Calculated properties

compound & space group & method & result \\
\hline
AuPdSb & I4mm & HSE & calculated E$_{gap}$ 0.00 eV \\
GdPd2Ga & Pnma & r²SCAN & average Bader volume per Gd atom 17.4 Å³; average Bader volume per Pd atom 21.0 Å³; average Bader volume per Ga atom 14.6 Å³ \\